Simulation summary

monoclinic hafnium dioxide (P21/c), Ti interstitial defect (Ti_{i}), charge -1, spin 1/2, about C1 symmetry, nucleus: Hf with 7 O at 2.10 to 2.28 Å and 1 Ti at 2.58 Å, 2.58 Å from the atom with the most spin by HSE06 hybrid DFT (remark: hardly checked against measurements for such a metal; the orbital term is left out, and may be large; the isotropic part lacks core polarization) → isotropic hyperfine coupling constant of ¹⁷⁷Hf 81.9 MHz, b(¹⁷⁷Hf) in A∥ = a + 2b 11.6 MHz
CO adsorbed on Ru(0001), 1.02 nm² cell by RPBE//rev-vdW-DF2 → mean adsorption energy per adsorbate at 1.0 per nm² (negative values mean binding) -1.65 eV, mean adsorption energy per adsorbate at 3.9 per nm² (negative values mean binding) -1.62 eV, mean adsorption energy per adsorbate at 5.9 per nm² (negative values mean binding) -1.55 eV, mean adsorption energy per adsorbate at 7.9 per nm² (negative values mean binding) -1.46 eV, mean adsorption energy per adsorbate at 9.8 per nm² (negative values mean binding) -1.32 eV, mean adsorption energy per adsorbate at 11.8 per nm² (negative values mean binding) -1.26 eV
amorphous SiO2 with 4.1 OH/nm², band of the C-H stretch of CH3 bonded to N (one mode per cell) at the reacting site after the step O-H* + SiMe3(NMe2) → O-SiMe2(NMe2)* + CH4, 1.5 nm² cell by r2SCAN+rVV10 (remark: one small patch, and a learned potential made the glass; the product may have lower forms) → d_avg of the bonds involved in the stretching mode 1.095 Å
amorphous 1:1:4 indium-gallium-zinc oxide, Zn atom (bonded to 4 O; 3.26 Å from the defect) at an O vacancy (charge +2; the missing O was bonded to 1 In, 1 Ga and 1 Zn; nearest metals Ga at 1.9 Å, In at 2.1 Å, Zn at 2.3 Å, Zn at 3.2 Å and Zn at 3.3 Å) by HSE06 on r2SCAN geometries (remark: such values missed their lab check; a learned potential made the glass; includes a lasting rearrangement of the glass; the sign means little, as η is near 1) → ⁶⁷Zn C_Q 11.1 MHz
isolated neutral Cu–Ir diatomic system, lowest electronic state found, relative to the separate atoms by scalar-relativistic r2SCAN (remark: not checked against measurements) → pair interaction energy at an interatomic distance of 0.8 Å 434.3 eV, pair interaction energy at an interatomic distance of 0.9 Å 256.8 eV
five-coordinate site of GaF3(01-12), reaction Ga(CH3)2* + F* + Al(CH3)3(g) → Ga(CH3)3* + AlF(CH3)2(g) at a top Ga atom (originally bonded to 5 F), 2.01 nm² cell by rev-vdW-DF2//r2SCAN+rVV10 (remark: not checked against measurements; a state may be metastable) → energy change on ligand uptake -0.18 eV
SiBr2N(CH3)2 adsorbate on the silicon-terminated (112) face of tetragonal-phase WSi2 by rev-vdW-DF2 (remark: this method missed its lab check) → formation energy referenced to gas-phase CH4, NH3, SiH4, HBr and H2 -2.04 eV
lanthanum–scandium co-doped tetragonal Hf0.5Zr0.5O2 (P42/nmc), on 3.12% and 3.12% of cation sites respectively, with 1.56% of O sites vacant as compensation, stress-free, one quasi-random Hf15Zr15LaScO63 cell by r2SCAN meta-GGA (remark: the same calculation in r2SCAN+rVV10 missed its lab check; the tetragonal cell is distorted, and is tetragonal only on average) → ΔE relative to the polar Pca2_1 phase 26.0 meV per formula unit
a free-standing (010) film of 6 cation layers cut from monoclinic (P21/c) ZrO2, with 2 HCl taken up on each face per 27 Å² cell by one-shot HSE06 on r2SCAN+rVV10 orbitals and geometries (remark: not checked against measurements; sensitive to the arrangement of H; the k-mesh can miss a band edge) → ionisation energy (mean of both faces) 8.58 eV, Eea averaged over the two sides 3.94 eV, calculated E_gap (counting any surface states) 4.6 eV
CH3C(CH3)C(CH3)CH3* → CH3C(CH2)C(CH3)CH3* + H* step on ruthenium/silicon-terminated CsCl-type RuSi(110) by RPBE//rev-vdW-DF2 (remark: not checked against measurements) → energy change of the surface reaction, each species adsorbed on its own 0.30 eV
amorphous InGaZnO4 of low density (4.75 g/cm³), Ga atom (bonded to 4 O; 3.81 Å from the defect) at interstitial H (charge -1; as a hydroxyl; nearest metals Zn at 2.4 Å, In at 2.7 Å, In at 2.8 Å, Zn at 2.9 Å and In at 2.9 Å) by r2SCAN meta-GGA (remark: not checked against measurements; a learned potential made the glass; metals trap two of the electrons, and in HSE06 such forms are almost never as stable as charge +1; includes a lasting rearrangement of the glass; without the cell's charged background, about 0.2 eV higher per unit of positive charge; with the core hole its sign may differ) → initial-state chemical shift of the Ga 1s binding energy from its mean in the defect-free film -0.18 eV, ΔEB(Ga 1s, initial state) with respect to the same site in the defect-free cell -0.29 eV
one Ru atom on free-standing monolayer 1H-MoS2 with Nb in place of one Mo, where it lands, in a periodic sheet of 81 atoms by HSE06+rVV10 on r2SCAN+rVV10 geometries → E_HOMO − E_vac (atom side) -5.97 eV, ε_LUMO relative to E_vac on the atom's side -4.16 eV
0°-aligned MoS2/MoS2 bilayer (bottom layer AbA, top layer BcB), sites lettered from the bottom, anions in capitals, doped by two symmetric gates, carriers at 300 K, atoms held fixed, steps are vacuum above minus below, each extrapolated to the plane midway between the outermost atoms by rev-vdW-DF2 with spin-orbit coupling (remark: the same calculation in r2SCAN+rVV10 missed its lab check) → potential jump when doped with 3×10¹³ h⁺/cm² -47.1 mV, potential jump when doped with 1×10¹³ h⁺/cm² -57.0 mV, potential jump when doped with 0.3×10¹³ h⁺/cm² -61.0 mV, Δφ at zero carrier concentration -62.8 mV, electrostatic potential jump at a sheet electron density of 0.3×10¹³ cm⁻² -55.8 mV, electrostatic potential jump at a sheet electron density of 1×10¹³ cm⁻² -43.2 mV
W(110) at a terrace loading of 5.3 Cl/nm², etch step *WO2Cl + *Cl → WO2Cl2(g) (the W is an adatom, and takes Cl from the terrace), 1.13 nm² cell by transition-state theory on rev-vdW-DF2//r2SCAN+rVV10 (remark: not checked against measurements; a higher saddle may lie on the way; the products lie above the transition state) → log10(k/s⁻¹) for barrier crossing at 25 °C -4.5, log10(k/s⁻¹) for barrier crossing at 250 °C 2.7, log10(k/s⁻¹) for barrier crossing at 600 °C 6.6
gas-phase reaction [Nb(OEt)5]2 → 2 Nb(OEt)5 by a collision-limit estimate on r2SCAN-D4//PBE0-D3(BJ) (remark: not checked against measurements) → maximum possible log10 k∞ at 200 °C, k∞ in s⁻¹ 7.4, maximum possible log10 k∞ at 300 °C, k∞ in s⁻¹ 9.9, maximum possible log10 k∞ at 400 °C, k∞ in s⁻¹ 11.7
the aqueous cleavage of the Si-O bond of Si(OH)3-OSiH3 (a cluster model of SiO2) by H2O2 (keeping its O-O bond), 3 further explicit waters, etchant at 1 mol/L, associative path by LC-ωPBE-D3(BJ)/SMD//B3LYP-D4 (remark: this method missed its lab check) → maximum Gibbs energy rise from the reactants or any minimum to a later transition state at 25 °C 97.7 kJ mol⁻¹, lg(k/s⁻¹) per bond from Eyring theory at 25 °C and c(etchant) = 1 mol/L -4.3